First-principles data

At the r2SCAN on r2SCAN+rVV10 geometries level, a Sn atom (bonded to 4 N, and to 2 Mo of the surface) of intact adsorbed Sn(NMe2)4 on clean (110) surface of molybdenum (adsorbed at an areal density of 0.89/nm²) (remark: at best metastable, as a reacted form is lower) shows a Q_Bader of Sn (ground state) of 1.44 e, a Bader charge of Sn with the core hole (hole charge included) of 1.47 e and a screening electrons gained by the adsorbate with the core hole (Bader count, which overstates charge transfer) of 0.90. According to r2SCAN+rVV10//rev-vdW-DF2, the surface step Al(CH3)3* + TaI5* → Al(CH3)3I* + TaI4* on the aluminum-terminated (110) face of Al3Ta (remark: this method puts whole depositions too far uphill) has an energy of reaction with all species adsorbed separately of -0.55 eV. According to HSE06 on r2SCAN geometries, a Ga atom (bonded to 4 O; 3.66 Å from the defect) at interstitial H (charge +1; as a hydroxyl; nearest metals Ga at 2.4 Å, Zn at 2.8 Å, In at 2.8 Å, In at 3.4 Å and In at 3.5 Å) in amorphous indium gallium zinc oxide with an atomic ratio of In:Ga:Zn = 2:3:1 (remark: such values missed their lab check; a learned potential made the glass) has a gallium-71 quadrupolar coupling C_Q of 24.5 MHz. According to scalar-relativistic Hartree-Fock, an isolated system of one neutral hafnium atom and one neutral tantalum atom (pair energy minus the sum of the isolated-atom energies, lowest state found) (remark: not checked against measurements) has an interaction energy ΔE_int at 0.4 Å of 9976.3 eV, an interaction energy ΔE_int at 0.45 Å of 6945.4 eV, an interaction energy ΔE_int at 0.5 Å of 4897.0 eV, an interaction energy ΔE_int at 0.6 Å of 2496.2 eV, an interaction energy ΔE_int at 0.7 Å of 1330.9 eV and an interaction energy ΔE_int at 0.8 Å of 750.7 eV. According to transition-state theory on rev-vdW-DF2//r2SCAN+rVV10, the reaction PH3 → PH2* + H* on amorphous HfO2 with 6.7 OH per 100 Å² of surface (in-plane cell area 1.19 nm², pressure of the gas 10 Pa) (remark: this method missed its lab check on sticking probabilities; a lower path may exist; one patch of a glass that a learned potential made; other bonds change too; the product can fall back, so it assumes a further step that takes 1 s; with estimated vibrations) has a log10 of the site-normalized net reaction rate in s⁻¹ at 150 °C, with competing channels neglected of -27.7, a log10 of the site-normalized net reaction rate in s⁻¹ at 250 °C, with competing channels neglected of -24.7, a log10 of the site-normalized net reaction rate in s⁻¹ at 350 °C, with competing channels neglected of -22.6 and a log10 of the site-normalized net reaction rate in s⁻¹ at 450 °C, with competing channels neglected of -21.1. At the PBEsol ΔSCF on r2SCAN geometries level, B on Si's site next to F on O's site in alpha-quartz SiO2 in P3221 (charge 0, atom: F with 1 Si at 1.59 Å, part of the defect) (remark: such values missed their lab check, which had only other elements) shows a F 1s core-level shift with respect to F_O in the +1 charge state of -3.53 eV. At the DFT-r2SCAN level, Cu_Be in wurtzite BeO in P63mc, no. 186 (remark: this charge state isn't settled) shows a copper Bader net charge at a total defect charge of +2 of 1.42 e. According to B2GP-PLYP-D3(BJ)//ωB97X-D3(BJ), gaseous Hf(vinyl)Cl3 (name: trichloro(vinyl)hafnium) (remark: not checked against measurements) has a first vertical ionization energy of 10.54 eV, an AIE of 9.44 eV, an EA (vertical) of 0.48 eV, an EA_adiab of 0.82 eV and an anion vertical detachment energy of 1.67 eV.